First-principles data

gaseous Mo(CO)4(NMe3), name: tetracarbonyl(trimethylamine)molybdenum by ωB97M-V//ωB97X-D3(BJ) (remark: not checked against measurements; far from the other functionals) -> adiabatic ionization energy (AIE) including structural rearrangement of the cation 6.83 eV
gaseous As(tBu)Cl2, name: (tert-butyl)dichloroarsine by ωB97M-V//ωB97X-D3(BJ) (remark: not checked against measurements) -> adiabatic ionization energy (AIE) 8.80 eV, adiabatic electron affinity (AEA) 1.25 eV, vertical electron detachment energy of the anion 3.02 eV